ThCr2Si2-type KNi2Se2 [I4/mmm] was studied in r2SCAN, where its ω_p equals 2.50 eV, its r.m.s. Fermi speed equals 2.96 ×10⁵ m/s, its ρλ equals 24.7 ×10⁻¹⁶ Ω m², its smallest principal plasma frequency equals 1.80 eV, its ω_p,max equals 2.79 eV and its ρ × λ (best axis) equals 20.5 ×10⁻¹⁶ Ω m².

Within r2SCAN, Ca13Y6F43 [R3] is found to have a hole effective density of states (Nv) at 300 K of 4.6e+20 per cm³.

Within r2SCAN+rVV10, β-KBiP2Se6 is found to have an average volume of potassium atoms by Bader partitioning of 21.2 Å^3, an average volume of bismuth atoms by Bader partitioning of 23.8 Å^3, an average volume of phosphorus atoms by Bader partitioning of 15.0 Å^3 and an average volume of selenium atoms by Bader partitioning of 32.5 Å^3.

Within r2SCAN, Sc6PtSn2 [P-62m] is found to have a bare intraband plasma frequency ħω_p of 2.74 eV, a smallest eigenvalue of the unscreened plasma frequency tensor of 1.48 eV, a lowest plasmon energy ħω_pl of 13.94 eV, a fraction of incident sunlight absorbed by an opaque specimen of 50 %, a VLT (10 nm film) of 36 % and a width of the hyperbolic region of 0.00 eV.

Na6ICl5 [C2/m] was studied in r2SCAN+rVV10 shifted to the HSE06 gap, where its direct absorption edge (α = 1 μm⁻¹) equals 5.65 eV, its calculated absorption onset energy minus bandgap equals 0.10 eV, its direct absorption edge (α = 10 μm⁻¹) equals 6.90 eV, its direct-transition absorption coefficient α(589 nm) equals 0.00 per μm and its limiting efficiency of a 0.5-micrometre-thick solar cell based on the direct absorption spectrum equals 0.0 %.

Ba6Y3Cu9O20 [P-1] was studied in r2SCAN, where its average partial charge on barium by Bader partitioning equals 1.55 e, its average partial charge on yttrium by Bader partitioning equals 2.24 e, its average partial charge on copper by Bader partitioning equals 1.03 e and its average partial charge on oxygen by Bader partitioning equals -1.27 e.

Within r2SCAN+U, Na2Co2MnO6 [C2/m] is found to have an average spin moment m_s per Mn site including the moments it induces of 3 Bohr magnetons.

Within r2SCAN, Ba3Sr4In4 [Immm] is found to have a second-order elastic constant C44 of 2.5 GPa, a second-order elastic constant C55 of 10.2 GPa and a second-order elastic constant C66 of 13.1 GPa.

Within r2SCAN, Sc2Ti4Ni3N3 [C2/c] is found to have an electron occupation of the 3d subshell per scandium atom of 1.7, an occupied Sc 3d band center relative to the Fermi level of -2.41 eV, an electron occupation of the 3d subshell per titanium atom of 2.7, an occupied Ti 3d band center relative to the Fermi level of -2.70 eV, an electron occupation of the 3d subshell per nickel atom of 8.8 and an occupied Ni 3d band center relative to the Fermi level of -2.23 eV.

Na3SbTe3 [P2_13] was studied in r2SCAN+rVV10, where its average volume of sodium atoms by Bader partitioning equals 10.5 Å^3, its average volume of antimony atoms by Bader partitioning equals 31.0 Å^3 and its average volume of tellurium atoms by Bader partitioning equals 51.3 Å^3.

TiFe3Si2 [P-3m1] was studied in r2SCAN, where its second-order elastic constant C11 equals 477 GPa, its second-order elastic constant C12 equals 144 GPa, its second-order elastic constant C13 equals 150 GPa, its second-order elastic constant C33 equals 483 GPa, its second-order elastic constant C44 equals 174 GPa and its second-order elastic constant C14 equals -11.3 GPa.

Within r2SCAN, Ra2SrPoO6 [R-3] is found to have an electron effective mass in the ab plane of 0.51 m0 and an electron effective mass along [001] of 0.50 m0.